First-principles data

Compound	Symmetry	System	Theory	Lowest q = 0 optical phonon frequency ν_opt (minus sign if imaginary) [cm-1]	Mean electronic dielectric constant ε∞
ScLiS2	R-3m, no. 166	-1% (0001) biaxial strain	PBEsol	198.3	7.286